Au₃InSnBi (R3, no. 146), neutral In-on-Bi antisite defect, 24-atom supercell by DFT-LDA -> mean density of states in a window of roughly ±0.4 eV centred on EF 0.422 states/eV per atom
Pt₆CuSb (P4/mmm, no. 123), Pt-site Co (next to 4 Cu and 8 Pt), 1-in-24 replacement by DFT (PBEsol) -> mean density of states in a window of roughly ±0.4 eV centred on EF 0.742 states/eV per atom, spin polarization around the Fermi energy -10.06 %, maximum atom-resolved spin moment 1.994 μ_B